| formula | space group | theory | result |
|---|---|---|---|
| Ba3Mg2In | Cmmm | DFT (r2SCAN) | second-order elastic constant C44 19.7 GPa; second-order elastic constant C55 19.1 GPa; second-order elastic constant C66 3.4 GPa |
| Y₈CN₃S₃ | #166 | DFT (r2SCAN) | second-order elastic constant C11 216 GPa; second-order elastic constant C12 64.2 GPa; second-order elastic constant C13 64.2 GPa; second-order elastic constant C33 192 GPa; second-order elastic constant C44 79.5 GPa; second-order elastic constant C14 -10.1 GPa |
| filled skutterudite Ru₄NdSb₁₂ | - | DFT (r2SCAN) | second-order elastic constant C11 205 GPa; second-order elastic constant C12 53.3 GPa; second-order elastic constant C44 43.1 GPa |
| scandium nickel phosphide Sc₂NiP | #38 | DFT (r2SCAN) | second-order elastic constant C11 202 GPa; second-order elastic constant C12 81.5 GPa; second-order elastic constant C13 85.4 GPa; second-order elastic constant C22 187 GPa; second-order elastic constant C23 66.9 GPa; second-order elastic constant C33 205 GPa |